uncovered Cu(111) compared with hydroxyl-covered monoclinic ZrO2(-111), bridging OH density 4.5 nm⁻², initial uptake of HfCl4 after the inhibitor acetylacetone (enol) (100 Pa; a layer with a one-molecule gap in each cell wherever it stays), precursor partial pressure 10 Pa / transition-state theory on rev-vdW-DF2//r2SCAN+rVV10 (no better than guessing on published processes) (remark: this method missed its lab check on sticking probabilities; first steps on ideal surfaces, not a film's selectivity; the limits are for a further step that takes 1 s or no time; this approach missed its lab check on selectivity; uptake on Cu(111) may be too high; uptake on ZrO2 may be too high) / lower limit of log10 of the uptake rate on Cu(111) over that on ZrO2 (150 °C) -8.8 / lower limit of log10 of the uptake rate on Cu(111) over that on ZrO2 (250 °C) -10.2 / lower limit of log10 of the uptake rate on Cu(111) over that on ZrO2 (350 °C) -11.1 / upper limit of log10 of the uptake rate on Cu(111) over that on ZrO2 (150 °C) 0.0 / upper limit of log10 of the uptake rate on Cu(111) over that on ZrO2 (250 °C) 0.0 / upper limit of log10 of the uptake rate on Cu(111) over that on ZrO2 (350 °C) -0.1